First-principles data

Compound & Symmetry & Method & Result \\
\hline
orthorhombic La$_3$Pt$_5$Al$_6$ & Pmmn & DFT-r2SCAN & number of electrons in occupied 5d states per La atom 2.3; lanthanum 5d band centre (filled states only, Fermi level at zero) -2.88 eV; number of electrons in occupied 4f states per La atom 0.2; lanthanum 4f band centre (filled states only, Fermi level at zero) -2.20 eV; number of electrons in occupied 5d states per Pt atom 9.0; platinum 5d band centre (filled states only, Fermi level at zero) -3.76 eV \\
monoclinic Eu$_2$(C$_4$O$_4$)$_2$(C$_2$O$_4$)·4H$_2$O & P2$_1$/c & r2SCAN+rVV10 & number of electrons in occupied 2p states per C atom 2.1; C 2p-band center vs. VBM (occupied states) -6.26 eV; number of electrons in occupied 2p states per O atom 4.7; O 2p-band center vs. VBM (occupied states) -4.38 eV \\
cubic thulium monobismuthide (TmBi) & Fm$\bar{3}$m & r2SCAN+rVV10 & number of electrons in occupied 5d states per Tm atom 2.0; number of electrons in occupied 6s states per Bi atom 1.6; bismuth 6s band centre (filled states only, Fermi level at zero) -11.02 eV; number of electrons in occupied 6p states per Bi atom 3.9; bismuth 6p band centre (filled states only, Fermi level at zero) -2.51 eV \\
tetragonal La$_2$TiZnAs$_2$O$_2$ & P$\bar{4}$m2 & DFT-r2SCAN & number of electrons in occupied 3d states per Zn atom 10; zinc 3d band centre (filled states only, Fermi level at zero) -8.30 eV; number of electrons in occupied 4s states per As atom 1.6; arsenic 4s band centre (filled states only, Fermi level at zero) -11.88 eV; number of electrons in occupied 4p states per As atom 4.1; arsenic 4p band centre (filled states only, Fermi level at zero) -3.61 eV \\
Al₁₀CeRu₂ & Cmcm & DFT-r2SCAN & number of electrons in occupied 5d states per Ce atom 2.6; cerium 5d band centre (filled states only, Fermi level at zero) -2.75 eV; number of electrons in occupied 4f states per Ce atom 1.1; cerium 4f band centre (filled states only, Fermi level at zero) -0.50 eV; number of electrons in occupied 4d states per Ru atom 7.7; ruthenium 4d band centre (filled states only, Fermi level at zero) -2.76 eV \\
triclinic C$_{24}$H$_{24}$N$_2$O$_2$ & P$\bar{1}$ & r2SCAN+rVV10 & number of electrons in occupied 2p states per N atom 3.8; N 2p-band center vs. VBM (occupied states) -5.03 eV \\
Hf6FeSb2 & P-62m & DFT-r2SCAN & number of electrons in occupied 5p states per Sb atom 3.6; antimony 5p band centre (filled states only, Fermi level at zero) -3.94 eV \\
monoclinic HgTi(AsO$_4$)$_2$ & C2/m & DFT-r2SCAN & number of electrons in occupied 5d states per Hg atom 9.8; Hg 5d-band center vs. VBM (occupied states) -4.76 eV; number of electrons in occupied 3d states per Ti atom 1.9; Ti 3d-band center vs. VBM (occupied states) -3.60 eV; number of electrons in occupied 4s states per As atom 0.5; As 4s-band center vs. VBM (occupied states) -8.78 eV \\
RbCeO(AsO4) & C2/c & DFT-r2SCAN & number of electrons in occupied 4p states per Rb atom 6.0; Rb 4p-band center vs. VBM (occupied states) -8.33 eV; number of electrons in occupied 5d states per Ce atom 1.4; Ce 5d-band center vs. VBM (occupied states) -2.61 eV; number of electrons in occupied 4f states per Ce atom 0.9; Ce 4f-band center vs. VBM (occupied states) -1.05 eV \\
trigonal Sc$_2$Rh$_3$Sn & P$\bar{3}$m1 & DFT-r2SCAN & number of electrons in occupied 3d states per Sc atom 1.8; scandium 3d band centre (filled states only, Fermi level at zero) -2.90 eV; number of electrons in occupied 4d states per Rh atom 8.5; rhodium 4d band centre (filled states only, Fermi level at zero) -2.98 eV; number of electrons in occupied 5s states per Sn atom 1.3; tin 5s band centre (filled states only, Fermi level at zero) -8.79 eV \\
monoclinic RbBa(NH$_2$)$_3$ & C2/c & DFT-r2SCAN & number of electrons in occupied 4p states per Rb atom 6.0; Rb 4p-band center vs. VBM (occupied states) -10.53 eV; number of electrons in occupied 5p states per Ba atom 6.0; Ba 5p-band center vs. VBM (occupied states) -11.42 eV; number of electrons in occupied 2p states per N atom 4.6; N 2p-band center vs. VBM (occupied states) -2.53 eV \\
monoclinic Nb$_3$VRu & C2/m & DFT-r2SCAN & number of electrons in occupied 4d states per Nb atom 4.2; niobium 4d band centre (filled states only, Fermi level at zero) -2.18 eV; number of electrons in occupied 3d states per V atom 3.8; vanadium 3d band centre (filled states only, Fermi level at zero) -1.51 eV; number of electrons in occupied 4d states per Ru atom 7.2; ruthenium 4d band centre (filled states only, Fermi level at zero) -3.06 eV \\
triclinic Li$_2$Sn$_3$(P$_2$O$_7$)$_2$ & P$\bar{1}$ & DFT-r2SCAN & number of electrons in occupied 5s states per Sn atom 1.8; Sn 5s-band center vs. VBM (occupied states) -3.60 eV; number of electrons in occupied 5p states per Sn atom 1.0; Sn 5p-band center vs. VBM (occupied states) -4.36 eV; number of electrons in occupied 3p states per P atom 1.1; P 3p-band center vs. VBM (occupied states) -6.36 eV \\
tetragonal Sr$_2$Ag$_4$InAl$_3$ & P$\bar{4}$m2 & DFT-r2SCAN & number of electrons in occupied 3p states per Al atom 2.6; aluminum 3p band centre (filled states only, Fermi level at zero) -2.27 eV \\
trigonal K$_3$TcO$_5$ & P3$_1$21 & DFT-r2SCAN & number of electrons in occupied 3p states per K atom 6.0; K 3p-band center vs. VBM (occupied states) -11.72 eV; number of electrons in occupied 4d states per Tc atom 4.2; Tc 4d-band center vs. VBM (occupied states) -4.58 eV; number of electrons in occupied 2p states per O atom 4.9; O 2p-band center vs. VBM (occupied states) -1.85 eV \\
orthorhombic Rb$_3$AuGe$_4$ & Pmmn & DFT-r2SCAN & number of electrons in occupied 4p states per Rb atom 6.0; Rb 4p-band center vs. VBM (occupied states) -12.14 eV; number of electrons in occupied 5d states per Au atom 9.7; Au 5d-band center vs. VBM (occupied states) -4.08 eV; number of electrons in occupied 4s states per Ge atom 1.6; Ge 4s-band center vs. VBM (occupied states) -7.16 eV \\
orthorhombic Zn$_4$Si$_2$O$_7$(OH)$_2$·H$_2$O & Imm2 & DFT-r2SCAN & number of electrons in occupied 3d states per Zn atom 9.9; Zn 3d-band center vs. VBM (occupied states) -3.73 eV; number of electrons in occupied 1s states per H atom 0.3; H 1s-band center vs. VBM (occupied states) -6.04 eV; number of electrons in occupied 3p states per Si atom 0.9; Si 3p-band center vs. VBM (occupied states) -4.32 eV \\
GaSiTe4 & I-4 & r2SCAN+rVV10 & number of electrons in occupied 4s states per Ga atom 1.2; gallium 4s band centre (filled states only, Fermi level at zero) -7.01 eV; number of electrons in occupied 4p states per Ga atom 2.0; number of electrons in occupied 3p states per Si atom 2.5; number of electrons in occupied 5s states per Te atom 1.8; tellurium 5s band centre (filled states only, Fermi level at zero) -10.76 eV \\
monoclinic Sn$_3$TeSe$_6$ & P2$_1$/m & r2SCAN+rVV10 & number of electrons in occupied 4p states per Se atom 4.4; selenium 4p band centre (filled states only, Fermi level at zero) -3.03 eV \\
Sr2AcTaN4 & Pmn21 & DFT-r2SCAN & number of electrons in occupied 6d states per Ac atom 1.7; Ac 6d-band center vs. VBM (occupied states) -2.26 eV; number of electrons in occupied 5f states per Ac atom 0.4; Ac 5f-band center vs. VBM (occupied states) -1.67 eV; number of electrons in occupied 5d states per Ta atom 3.1; Ta 5d-band center vs. VBM (occupied states) -2.52 eV \\
orthorhombic C$_4$H$_{10}$N$_2$O$_2$ & Pnma & r2SCAN+rVV10 & number of electrons in occupied 2p states per N atom 4.1; N 2p-band center vs. VBM (occupied states) -4.95 eV \\
tetragonal YRu$_2$Ga$_2$B & P4/mmm & DFT-r2SCAN & number of electrons in occupied 4d states per Y atom 1.9; yttrium 4d band centre (filled states only, Fermi level at zero) -2.93 eV; number of electrons in occupied 4d states per Ru atom 7.3; ruthenium 4d band centre (filled states only, Fermi level at zero) -2.82 eV; number of electrons in occupied 4s states per Ga atom 1.0; gallium 4s band centre (filled states only, Fermi level at zero) -7.28 eV \\
rhombohedral Cs$_4$La$_3$CeTe$_8$ & R$\bar{3}$m & r2SCAN+rVV10 & number of electrons in occupied 4f states per Ce atom 1.2; Ce 4f-band center vs. VBM (occupied states) -0.15 eV; number of electrons in occupied 5s states per Te atom 1.7; Te 5s-band center vs. VBM (occupied states) -10.46 eV; number of electrons in occupied 5p states per Te atom 4.8; Te 5p-band center vs. VBM (occupied states) -1.92 eV \\
monoclinic Ca$_3$Pt$_2$Ga$_4$ & C2/m & DFT-r2SCAN & number of electrons in occupied 5d states per Pt atom 9.1; platinum 5d band centre (filled states only, Fermi level at zero) -3.39 eV; number of electrons in occupied 4s states per Ga atom 1.4; gallium 4s band centre (filled states only, Fermi level at zero) -6.37 eV; number of electrons in occupied 4p states per Ga atom 2.5; gallium 4p band centre (filled states only, Fermi level at zero) -2.50 eV \\